Compound & Symmetry & Theory & G$_{VRH}$ [GPa] & Modulus of elasticity (Hill average) [GPa] & Second-order elastic constant C$_{11}$ [GPa] & Second-order elastic constant C$_{12}$ [GPa] & Second-order elastic constant C$_{13}$ [GPa] & Second-order elastic constant C$_{33}$ [GPa] \\
\hline
Zn$_3$Ga$_2$Sn$_3$N$_8$ & P$\bar{4}$ & PET-MAD-S 1.6+D3(BJ) (machine-learned potential) & 76.10 & 196.7 & 212.5 & 131.3 & 130.6 & 212.3 \\
åkermanite-type Sr$_2$CuSi$_2$O$_7$ & - & GGA-PBEsol & 38.42 & 101.3 & 158.3 & 82.41 & 57.46 & 132.3 \\